NaBC₇ [Pmm2, No. 25] was studied in r2SCAN, where its E_f equals -0.10 eV/atom.
silicon mononitride [Pnnm, No. 58] was studied in r2SCAN, where its E_f equals -0.98 eV/atom.